We ran r²SCAN+D3(BJ) on fcc Rn and found that its conduction-band effective mass is 0.32 m_e. When Al2SSe2 in I41md, no. 109 (-2.4% uniaxial deformation along [110]) is calculated with PBE0, the theoretical electronic band gap is 4.27 eV. We ran r²SCAN on Pb3Be2S5 in I4/mmm, no. 139 and found that its formation energy is -0.51 eV atom⁻¹. We ran HISS on Magnéli phase Ti9O17 (-2% equibiaxial strain in (010)) and found that its density of states within about 0.4 eV of the Fermi energy is 0.276 states/eV per atom.